First-principles data

Formula & Space group & Case & Functional & Remark & Highest zone-center phonon [cm⁻¹] \\
\hline
Y2O2Te & I4/mmm & +1% biaxial strain in the (001) plane & DFT-PBEsol & without LO-TO splitting & 504 \\